crystal	space group	system	theory	remark	result
HZO (HfZrO₄)	No. 7	Y_Hf–Al_Hf pair, polar orthorhombic phase, Hf and Zr in alternate (001) planes, charge -1, spin 1/2, about C1 symmetry, nucleus: Y with 7 O at 2.14 to 2.56 Å, part of the defect, 2.56 Å from the atom with the most spin	hybrid DFT (HSE06)	this charge is never the stable one	Voronoi spin population of the atom 0.001 electrons; integrated p spin density inside the atomic PAW sphere 0.002 electrons; d-orbital spin population in the atom's PAW sphere -0.001 electrons; atomic f spin population ρ_f (PAW sphere) 0.001 electrons
diamond cubic silicon	No. 227	V_Si–Bi_Si pair, charge 0, spin 1/2, about Cs symmetry, nucleus: Si with 3 Si at 2.34 to 2.35 Å and 1 Bi at 2.71 Å, 4.52 Å from the atom with the most spin, mean of 2 alike	PBEsol on HSE06 geometries	the ground state is unsure; may be spin-contaminated	Voronoi spin population of the atom 0.046 electrons
alpha-Al2O3	R-3c	Ca on Al's site next to Hf on Al's site, charge +2, spin 1, about C1 symmetry, nucleus: Hf with 6 O at 2.00 to 2.08 Å, part of the defect, 5.36 Å from the atom with the most spin	PBEsol on HSE06 geometries	-	Voronoi spin population of the atom 0.000 electrons
baddeleyite-type hafnium oxide	-	Ta_Hf–La_Hf pair, charge -1, spin 1/2, about C1 symmetry, nucleus: Hf with 7 O at 2.04 to 2.24 Å, 3.5 Å from the atom with the most spin	DD-PBE0 on HSE06 geometries	-	Voronoi spin population of the atom 0.003 electrons